{"compound": "Zr₂Sn₃S₁₀", "space_group": "P-3m1", "system": "neutral tin-site vacancy (V_Sn) (site 1 of 2), simulation box of 45 atoms", "method": "r2SCAN+D3(BJ)", "average displacement of first-nearest-neighbor atoms away from the defect site [Å]": -0.229, "largest host-atom relaxation distance [Å]": 1.907}
{"compound": "AlB₇P₆As₂", "space_group": "P3m1", "system": "neutral phosphorus-site vacancy (V_P) (site 3 of 6), simulation box of 48 atoms", "method": "DFT (r2SCAN)", "average displacement of first-nearest-neighbor atoms away from the defect site [Å]": 0.247, "largest host-atom relaxation distance [Å]": 0.295}